Simulation summary

amorphous GaZnO_x (Ga/Zn = 5/1), O atom (neighbours Ga at 1.90 Å (which has 4 O), Ga at 1.90 Å (3 O), Ga at 2.01 Å (5 O); 2.61 Å from the defect) at an O vacancy (charge +1; the missing O was bonded to 1 Ga and 2 Zn; nearest metals Ga at 1.9 Å, Zn at 2.3 Å, Zn at 2.5 Å, Ga at 3.3 Å and Ga at 3.5 Å) by DFT-r2SCAN (remark: a learned potential made the glass; this form is never the stable one in HSE06) => integrated s spin density within the atom's PAW sphere 0.008 electrons, atomic p spin population (PAW sphere) 0.059 electrons
amorphous InGaZnO4 of low density (5.24 g/cm³), Ga atom (neighbours O at 1.82, 1.83 and 1.83 Å; nearest metal Zn at 2.77 Å; 1.51 Å from the defect) with the most spin in its sphere at an O vacancy (charge +1; the missing O was bonded to 1 Ga and 2 Zn; nearest metals Ga at 1.5 Å, Zn at 1.8 Å, Zn at 2.1 Å, Zn at 3.4 Å and Ga at 3.6 Å) by LAK on r2SCAN geometries (remark: a learned potential made the glass; this form is never the stable one in HSE06) => integrated s spin density within the atom's PAW sphere 0.050 electrons, atomic p spin population (PAW sphere) 0.073 electrons, spin-up minus spin-down d occupation in the atom's PAW sphere 0.014 electrons
amorphous GaZnO_x (Ga/Zn = 1/1), Zn atom (neighbours O at 1.92, 1.94 and 2.04 Å; H at 1.84 Å; nearest metal Ga at 2.89 Å; 1.84 Å from the defect) at an O vacancy holding one H (charge 0; as H on metal; the missing O was bonded to 2 Ga and 2 Zn; nearest metals Ga at 1.6 Å, Ga at 1.7 Å, Zn at 2.1 Å, Zn at 2.4 Å and Zn at 2.9 Å) by HSE06 on r2SCAN geometries (remark: a learned potential made the glass; this form is never the stable one in HSE06) => integrated s spin density within the atom's PAW sphere 0.009 electrons, atomic p spin population (PAW sphere) 0.013 electrons, spin-up minus spin-down d occupation in the atom's PAW sphere 0.006 electrons
amorphous In-Ga-Zn oxide (In:Ga:Zn = 2:1:3), In atom (neighbours O at 2.08, 2.12, 2.19, 2.29 and 2.40 Å; nearest metal Zn at 3.35 Å; 4.86 Å from the defect) at an O vacancy (charge +1; the missing O was bonded to 1 Ga and 3 Zn; nearest metals Ga at 1.8 Å, Zn at 1.9 Å, Zn at 2.4 Å, Zn at 2.4 Å and Zn at 3.3 Å) by LAK on r2SCAN geometries (remark: a learned potential made the glass; it may ionize in a larger cell; this form is never the stable one in HSE06) => integrated s spin density within the atom's PAW sphere 0.003 electrons, atomic p spin population (PAW sphere) 0.002 electrons, spin-up minus spin-down d occupation in the atom's PAW sphere 0.001 electrons
amorphous InGaO_x (In/Ga = 1/5), Ga atom (neighbours O at 1.81, 1.85, 1.85 and 1.94 Å; H at 2.18 Å; nearest metal Ga at 2.73 Å; 2.18 Å from the defect) at interstitial H (charge 0; as H on metal; nearest metals Ga at 2.2 Å, Ga at 2.9 Å, In at 3.1 Å, Ga at 3.3 Å and Ga at 3.3 Å) by DFT-r2SCAN (remark: a learned potential made the glass; the structure isn't a minimum in HSE06; this form is never the stable one in HSE06) => integrated s spin density within the atom's PAW sphere -0.007 electrons, atomic p spin population (PAW sphere) -0.001 electrons, spin-up minus spin-down d occupation in the atom's PAW sphere 0.014 electrons
amorphous In-Ga oxide (In:Ga = 1:1), Ga atom (neighbours O at 1.83, 1.84, 1.87 and 1.90 Å; H at 1.92 Å; nearest metal Ga at 3.06 Å; 1.92 Å from the defect) at interstitial H (charge 0; as H on metal; nearest metals Ga at 1.9 Å, Ga at 2.5 Å, In at 2.7 Å, Ga at 2.7 Å and In at 2.7 Å) by LAK on r2SCAN geometries (remark: a learned potential made the glass; this form is never the stable one in HSE06) => integrated s spin density within the atom's PAW sphere -0.010 electrons, atomic p spin population (PAW sphere) -0.007 electrons, spin-up minus spin-down d occupation in the atom's PAW sphere 0.018 electrons
amorphous Ga2O3, Ga atom (neighbours O at 1.81, 1.87 and 1.89 Å; H at 1.61 Å; nearest metal Ga at 3.16 Å; 1.61 Å from the defect) at an O vacancy holding one H (charge 0; as H on metal; the missing O was bonded to 3 Ga; nearest metals Ga at 1.8 Å, Ga at 1.9 Å, Ga at 2.1 Å, Ga at 3.1 Å and Ga at 3.3 Å) by HSE06 on r2SCAN geometries (remark: a learned potential made the glass; this form is never the stable one in HSE06) => integrated s spin density within the atom's PAW sphere 0.042 electrons, atomic p spin population (PAW sphere) 0.050 electrons, spin-up minus spin-down d occupation in the atom's PAW sphere 0.007 electrons
amorphous InZnO_x (In/Zn = 1/3), Zn atom (neighbours O at 2.00, 2.05, 2.05 and 2.06 Å; nearest metal Zn at 2.59 Å; 2.32 Å from the defect) at an O vacancy (charge +1; the missing O was bonded to 2 In and 2 Zn; nearest metals Zn at 1.8 Å, Zn at 2.3 Å, In at 2.4 Å, In at 2.6 Å and Zn at 2.8 Å) by HSE06 on r2SCAN geometries (remark: a learned potential made the glass; it may ionize in a larger cell; this form is never the stable one in HSE06) => integrated s spin density within the atom's PAW sphere 0.023 electrons, atomic p spin population (PAW sphere) 0.021 electrons, spin-up minus spin-down d occupation in the atom's PAW sphere 0.015 electrons
amorphous GaZnO_x (Ga/Zn = 1/2), O atom (neighbours Ga at 1.83 Å (which has 3 O), Ga at 1.85 Å (4 O), Zn at 1.92 Å (4 O); 2.79 Å from the defect) at an O vacancy (charge +1; the missing O was bonded to 1 Ga and 3 Zn; nearest metals Ga at 1.6 Å, Zn at 2.0 Å, Zn at 2.2 Å, Zn at 2.3 Å and Zn at 3.2 Å) by HSE06 on r2SCAN geometries (remark: a learned potential made the glass; this form is never the stable one in HSE06) => integrated s spin density within the atom's PAW sphere 0.007 electrons, atomic p spin population (PAW sphere) 0.037 electrons
amorphous phase of In-Ga-Zn-O with 3:1:2 cation stoichiometry, Ga atom (neighbours O at 1.84, 1.85, 1.86 and 2.03 Å; nearest metal Ga at 2.82 Å; 1.96 Å from the defect) at an O vacancy holding one H (charge 0; as H on metal; the missing O was bonded to 2 In, 1 Ga and 1 Zn; nearest metals Zn at 1.9 Å, Ga at 2.0 Å, In at 2.1 Å, In at 2.2 Å and Ga at 3.7 Å) by HSE06 on r2SCAN geometries (remark: a learned potential made the glass; it may ionize in a larger cell; this form is never the stable one in HSE06) => integrated s spin density within the atom's PAW sphere 0.006 electrons, atomic p spin population (PAW sphere) 0.010 electrons, spin-up minus spin-down d occupation in the atom's PAW sphere 0.008 electrons
amorphous GaZnO_x (Ga/Zn = 2/1), Zn atom (neighbours O at 1.90, 1.95 and 2.04 Å; H at 1.79 Å; nearest metal Zn at 2.80 Å; 1.79 Å from the defect) at interstitial H (charge 0; as H on metal; nearest metals Zn at 1.7 Å, Zn at 1.8 Å, Zn at 2.1 Å, Ga at 3.3 Å and Ga at 3.5 Å) by DFT-r2SCAN (remark: a learned potential made the glass; this form is never the stable one in HSE06) => integrated s spin density within the atom's PAW sphere -0.005 electrons, atomic p spin population (PAW sphere) 0.005 electrons, spin-up minus spin-down d occupation in the atom's PAW sphere 0.030 electrons
amorphous InZnO_x (In/Zn = 1/2), In atom (neighbours O at 2.11, 2.14, 2.14, 2.17 and 2.27 Å; H at 2.18 Å; nearest metal Zn at 3.03 Å; 2.18 Å from the defect) at interstitial H (charge 0; as H on metal; nearest metals Zn at 1.7 Å, In at 2.2 Å, Zn at 2.3 Å, Zn at 2.7 Å and In at 3.2 Å) by LAK on r2SCAN geometries (remark: a learned potential made the glass; the structure isn't a minimum in HSE06; this form is never the stable one in HSE06) => integrated s spin density within the atom's PAW sphere -0.005 electrons, atomic p spin population (PAW sphere) -0.005 electrons, spin-up minus spin-down d occupation in the atom's PAW sphere 0.006 electrons
amorphous In-Ga-Zn oxide (In:Ga:Zn = 1:1:2), Ga atom (neighbours O at 1.78, 1.82, 1.87 and 2.03 Å; nearest metal Zn at 2.90 Å; 4.48 Å from the defect) at interstitial H (charge 0; as H on metal; nearest metals Zn at 1.6 Å, Zn at 2.1 Å, Zn at 2.8 Å, Zn at 3.2 Å and In at 3.3 Å) by DFT-r2SCAN (remark: a learned potential made the glass; the structure isn't a minimum in HSE06; this form is never the stable one in HSE06) => integrated s spin density within the atom's PAW sphere 0.002 electrons, atomic p spin population (PAW sphere) 0.006 electrons, spin-up minus spin-down d occupation in the atom's PAW sphere 0.003 electrons
amorphous phase of In-Ga-Zn-O with 3:1:1 cation stoichiometry, O atom (neighbours Zn at 1.96 Å (which has 4 O), Zn at 2.06 Å (4 O), In at 2.10 Å (6 O), In at 2.21 Å (7 O); H at 2.28 Å; 2.28 Å from the defect) at interstitial H (charge 0; as H on metal; nearest metals Zn at 1.7 Å, Zn at 2.0 Å, In at 2.9 Å, In at 3.0 Å and In at 3.2 Å) by DFT-r2SCAN (remark: a learned potential made the glass; the structure isn't a minimum in HSE06; this form is never the stable one in HSE06) => integrated s spin density within the atom's PAW sphere 0.004 electrons, atomic p spin population (PAW sphere) 0.072 electrons
amorphous phase of In-Ga-Zn-O with 4:1:1 cation stoichiometry, In atom (neighbours O at 2.15, 2.18, 2.19, 2.23, 2.23 and 2.32 Å; nearest metal Zn at 3.15 Å; 3.06 Å from the defect) at interstitial H (charge 0; as H on metal; nearest metals Zn at 2.0 Å, In at 2.2 Å, Zn at 2.6 Å, In at 2.8 Å and In at 3.1 Å) by LAK on r2SCAN geometries (remark: a learned potential made the glass; the structure isn't a minimum in HSE06; this form is never the stable one in HSE06) => integrated s spin density within the atom's PAW sphere -0.001 electrons, atomic p spin population (PAW sphere) -0.002 electrons, spin-up minus spin-down d occupation in the atom's PAW sphere 0.000 electrons
amorphous phase of In-Ga-Zn-O with 1:3:6 cation stoichiometry, Zn atom (neighbours O at 1.93, 1.95, 2.03, 2.27 and 2.37 Å; nearest metal Zn at 2.99 Å; 3.49 Å from the defect) at an O vacancy (charge +1; the missing O was bonded to 1 In, 1 Ga and 2 Zn; nearest metals Ga at 1.8 Å, In at 2.0 Å, Zn at 2.1 Å, Zn at 2.1 Å and Zn at 3.5 Å) by HSE06 on r2SCAN geometries (remark: a learned potential made the glass; this form is never the stable one in HSE06) => integrated s spin density within the atom's PAW sphere 0.003 electrons, atomic p spin population (PAW sphere) 0.003 electrons, spin-up minus spin-down d occupation in the atom's PAW sphere 0.001 electrons
amorphous GaZnO_x (Ga/Zn = 1/5), Zn atom (neighbours O at 1.90, 1.93, 2.01 and 2.11 Å; nearest metal Zn at 2.87 Å; 5.01 Å from the defect) at an O vacancy (charge +1; the missing O was bonded to 1 Ga and 3 Zn; nearest metals Ga at 1.8 Å, Zn at 2.3 Å, Zn at 2.3 Å, Zn at 2.4 Å and Zn at 3.5 Å) by DFT-r2SCAN (remark: a learned potential made the glass; this form is never the stable one in HSE06) => integrated s spin density within the atom's PAW sphere 0.003 electrons, atomic p spin population (PAW sphere) 0.003 electrons, spin-up minus spin-down d occupation in the atom's PAW sphere 0.002 electrons
amorphous phase of In-Ga-Zn-O with 1:4:1 cation stoichiometry, In atom (neighbours O at 2.11, 2.11, 2.13, 2.16, 2.30 and 2.33 Å; nearest metal Ga at 3.03 Å; 3.62 Å from the defect) at an O vacancy (charge +1; the missing O was bonded to 2 Ga and 1 Zn; nearest metals Zn at 1.8 Å, Ga at 1.8 Å, Ga at 2.3 Å, Zn at 3.5 Å and In at 3.6 Å) by HSE06 on r2SCAN geometries (remark: a learned potential made the glass; this form is never the stable one in HSE06) => integrated s spin density within the atom's PAW sphere 0.001 electrons, atomic p spin population (PAW sphere) 0.000 electrons, spin-up minus spin-down d occupation in the atom's PAW sphere 0.000 electrons
amorphous In-Ga oxide (In:Ga = 1:2), O atom (neighbours Ga at 1.82 Å (which has 4 O), Ga at 1.83 Å (4 O), In at 2.20 Å (4 O); 3.16 Å from the defect) at an O vacancy (charge +1; the missing O was bonded to 1 In and 2 Ga; nearest metals In at 2.1 Å, Ga at 2.3 Å, Ga at 2.4 Å, In at 3.1 Å and Ga at 3.5 Å) by HSE06 on r2SCAN geometries (remark: a learned potential made the glass; this form is never the stable one in HSE06) => integrated s spin density within the atom's PAW sphere 0.008 electrons, atomic p spin population (PAW sphere) 0.045 electrons
amorphous phase of In-Ga-Zn-O with 1:3:2 cation stoichiometry, Ga atom (neighbours O at 1.87, 1.89 and 1.89 Å; nearest metal Ga at 2.72 Å; 1.98 Å from the defect) with the most spin in its sphere at an O vacancy holding one H (charge 0; as H on metal; the missing O was bonded to 3 Ga; nearest metals Ga at 1.7 Å, Ga at 2.0 Å, Ga at 2.1 Å, Ga at 3.4 Å and Ga at 3.6 Å) by DFT-r2SCAN (remark: a learned potential made the glass; this form is never the stable one in HSE06) => integrated s spin density within the atom's PAW sphere 0.091 electrons, atomic p spin population (PAW sphere) 0.096 electrons, spin-up minus spin-down d occupation in the atom's PAW sphere 0.012 electrons
amorphous In-Ga-Zn oxide (In:Ga:Zn = 1:1:4), O atom (neighbours Zn at 2.00 Å (which has 4 O), Zn at 2.00 Å (4 O), Zn at 2.06 Å (4 O), In at 2.25 Å (5 O); 2.62 Å from the defect) at interstitial H (charge 0; as H on metal; nearest metals Zn at 1.8 Å, Zn at 1.9 Å, Zn at 2.9 Å, Zn at 2.9 Å and Ga at 3.2 Å) by DFT-r2SCAN (remark: a learned potential made the glass; this form is never the stable one in HSE06) => integrated s spin density within the atom's PAW sphere 0.003 electrons, atomic p spin population (PAW sphere) 0.050 electrons
amorphous InGaO_x (In/Ga = 3/1), O atom (neighbours Ga at 1.92 Å (which has 5 O), In at 2.11 Å (6 O), In at 2.14 Å (6 O), In at 2.63 Å (6 O); 2.02 Å from the defect) at an O vacancy (charge +1; the missing O was bonded to 3 In and 1 Ga; nearest metals Ga at 1.7 Å, In at 1.9 Å, In at 2.4 Å, In at 3.2 Å and Ga at 3.4 Å) by LAK on r2SCAN geometries (remark: a learned potential made the glass; it may ionize in a larger cell; this form is never the stable one in HSE06) => integrated s spin density within the atom's PAW sphere 0.005 electrons, atomic p spin population (PAW sphere) 0.039 electrons
amorphous phase of In-Ga-Zn-O with 2:1:1 cation stoichiometry, In atom (neighbours O at 2.11, 2.17, 2.19, 2.19, 2.22 and 2.23 Å; nearest metal Ga at 3.02 Å; 3.42 Å from the defect) at interstitial H (charge 0; as H on metal; nearest metals Ga at 1.9 Å, Zn at 2.6 Å, Ga at 2.7 Å, Ga at 2.8 Å and In at 2.9 Å) by DFT-r2SCAN (remark: a learned potential made the glass; this form is never the stable one in HSE06) => integrated s spin density within the atom's PAW sphere -0.001 electrons, atomic p spin population (PAW sphere) -0.001 electrons, spin-up minus spin-down d occupation in the atom's PAW sphere 0.000 electrons